Calculated properties

At the r2SCAN meta-GGA level, Ta3W2B5 in No. 15 shows a shear elastic modulus of 218 GPa and an E of 534 GPa.

At the r2SCAN+U level, WO3 in P21/c shows a shear elastic modulus of 51 GPa and an E of 112 GPa.

According to r2SCAN+U, MgFe2PdO6 in No. 146 has a shear elastic modulus of 88 GPa and an E of 229 GPa.

According to r2SCAN meta-GGA, Ta2NbN3 in P-62m has a shear elastic modulus of 193 GPa and an E of 483 GPa.